Simulation summary

At the one-shot HSE06 on r2SCAN+rVV10 orbitals and geometries level, a free-standing HfO2 slab (parent phase: tetragonal P42/nmc, orientation: (101), cation layers: 6) (indexed on a 3.6 × 3.6 × 5.2 Å cell, bare, doped with 2 Sc for Hf and 1 O vacancy per 45 Å² cell, dopants in the outermost cation layer) (remark: the same calculation in r2SCAN+rVV10 missed its lab check; includes the doped film's leaving its phase; includes the doped film's leaving its phase with the dopants in the middle) shows a segregation energy from the film's middle (negative if favorable) of -0.370 eV per Sc.